Calculations on monoclinic Sr2ScTaO6 in C2/m, monoclinic with PBE yield a Debye temperature from elastic constants of 493.8 K.
Calculations on wurtzite ZnO in P63mc, hexagonal with LDA yield a calculated Eg (direct) of 0.730 eV. As measured, it has a band gap of 3.37 eV (wurtzite, bulk).
With optB88-vdW, we obtain for YHfCu2Si4 in P4mm a cell volume per atom of 16.9 Å³/atom.
With rev-vdW-DF2, we obtain for CdI2-type MgCl2 (remark: without LO-TO splitting) a maximum zone-center phonon frequency (no LO-TO splitting) of 344 cm^-1.
With LAK, we obtain for monoclinic Pb2MgMoO6 in C2/m, monoclinic (remark: doubtful: it includes the strain energy of another functional's geometry) an energy relative to the I4/m phase of -0.010 meV per atom.
With PBE, we obtain for tetragonal HfSnSe4 in P-4m2, tetragonal (at p = 0.5 GPa) a cell volume per atom of 25.6 Å³/atom.
Calculations on SnSiGe2 in P3m1 (+2.4% uniaxial strain along [11-20]) with PBE (remark: without LO-TO splitting) yield a maximum zone-center phonon frequency (no LO-TO splitting) of 358 cm^-1.
With PBE, we obtain for rhombohedral Cd5SSe2Te2 in R3m, rhombohedral (uniaxial strain ∥ [0001]: -0.5%) an a-axis lattice constant of 4.472 angstrom, a unit cell dimension c of 54.47 angstrom, a theoretical density of 5.319 g/cm^3, a mean nearest-neighbor separation of 2.686 angstrom, a smallest first-neighbour distance of selenium of 2.672 angstrom and a distance from Se to its farthest first-shell neighbor of 2.714 angstrom.
Calculations on rhombohedral AlB4As5 in R3m, rhombohedral with PBEsol (remark: doubtful) yield an electronic DOS in a window of about ±0.2 eV centered on the Fermi energy of 0.095 states/eV per atom.
With r2SCAN+D3(BJ), we obtain for HfZrCl8 in P2 (remark: doubtful) an electron effective mass of 6.07 mₑ.
Calculations on rhombohedral Al7As4Sb3 in R3m, rhombohedral (+1% (0001) biaxial strain, out-of-plane dimension fixed) with optB88-vdW yield an electron effective mass of 0.08 mₑ.
With PBEsol, we obtain for monoclinic AlInGa4P4As2 in Cm, monoclinic ((100)-plane biaxial strain: +1%) a cell volume per atom of 22.1 Å³/atom.